{"formula": "Zr4C2O", "sg": "C2/m", "xc": "r²SCAN", "zz component of the C electric-field-gradient tensor in its principal axis system [×10²¹ V/m²]": 0.14, "electric field gradient asymmetry η at the carbon nucleus": 0.56, "zz component of the O electric-field-gradient tensor in its principal axis system [×10²¹ V/m²]": -2.07, "electric field gradient asymmetry η at the oxygen nucleus": 0.77, "magnitude of the O quadrupole coupling constant [MHz]": 1.28, "highest zero-field quadrupole resonance frequency of the O nuclei [MHz]": 0.353}
{"formula": "orthorhombic HfRuSn", "sg": "Pnma", "xc": "r²SCAN", "zz component of the Hf electric-field-gradient tensor in its principal axis system [×10²¹ V/m²]": -16.7, "electric field gradient asymmetry η at the hafnium nucleus": 0.33, "magnitude of the Hf quadrupole coupling constant [MHz]": 1362, "highest zero-field quadrupole resonance frequency of the Hf nuclei [MHz]": 289, "zz component of the Ru electric-field-gradient tensor in its principal axis system [×10²¹ V/m²]": -7.53, "electric field gradient asymmetry η at the ruthenium nucleus": 0.75}
{"formula": "rhombohedral Li₇O₆Sb", "sg": "R3", "xc": "r²SCAN", "zz component of the Sb electric-field-gradient tensor in its principal axis system [×10²¹ V/m²]": -1.21, "electric field gradient asymmetry η at the antimony nucleus": 0.00, "magnitude of the Sb quadrupole coupling constant [MHz]": 15.9, "highest zero-field quadrupole resonance frequency of the Sb nuclei [MHz]": 4.76}
{"formula": "rhombohedral Al₇Cu₂La₃", "sg": "R-3m", "xc": "r²SCAN", "zz component of the Cu electric-field-gradient tensor in its principal axis system [×10²¹ V/m²]": -0.92, "electric field gradient asymmetry η at the copper nucleus": 0.00, "magnitude of the Cu quadrupole coupling constant [MHz]": 4.89, "highest zero-field quadrupole resonance frequency of the Cu nuclei [MHz]": 2.45}
{"formula": "InTe", "sg": "P63/mmc", "xc": "r2SCAN+rVV10", "zz component of the In electric-field-gradient tensor in its principal axis system [×10²¹ V/m²]": -0.51, "electric field gradient asymmetry η at the indium nucleus": 0.00, "magnitude of the In quadrupole coupling constant [MHz]": 9.60, "highest zero-field quadrupole resonance frequency of the In nuclei [MHz]": 1.60, "zz component of the Te electric-field-gradient tensor in its principal axis system [×10²¹ V/m²]": 5.23, "electric field gradient asymmetry η at the tellurium nucleus": 0.00}
{"formula": "orthorhombic Al₄CaMn", "sg": "Pmma", "xc": "r²SCAN", "zz component of the Ca electric-field-gradient tensor in its principal axis system [×10²¹ V/m²]": 1.24, "electric field gradient asymmetry η at the calcium nucleus": 0.28, "magnitude of the Ca quadrupole coupling constant [MHz]": 1.22, "highest zero-field quadrupole resonance frequency of the Ca nuclei [MHz]": 0.260, "zz component of the Mn electric-field-gradient tensor in its principal axis system [×10²¹ V/m²]": 1.67, "electric field gradient asymmetry η at the manganese nucleus": 0.86}
{"formula": "monoclinic Cl₅NaTlY", "sg": "C2/c", "xc": "r2SCAN+rVV10", "zz component of the Na electric-field-gradient tensor in its principal axis system [×10²¹ V/m²]": 0.69, "electric field gradient asymmetry η at the sodium nucleus": 0.65, "magnitude of the Na quadrupole coupling constant [MHz]": 1.72, "highest zero-field quadrupole resonance frequency of the Na nuclei [MHz]": 0.920, "zz component of the Tl electric-field-gradient tensor in its principal axis system [×10²¹ V/m²]": -12.1, "electric field gradient asymmetry η at the thallium nucleus": 0.39}
{"formula": "cubic lanthanum zirconate", "sg": "Fd-3m", "xc": "r²SCAN", "zz component of the La electric-field-gradient tensor in its principal axis system [×10²¹ V/m²]": -15.8, "electric field gradient asymmetry η at the lanthanum nucleus": 0.00, "magnitude of the La quadrupole coupling constant [MHz]": 78.8, "highest zero-field quadrupole resonance frequency of the La nuclei [MHz]": 16.9, "zz component of the Zr electric-field-gradient tensor in its principal axis system [×10²¹ V/m²]": 11.4, "electric field gradient asymmetry η at the zirconium nucleus": 0.00}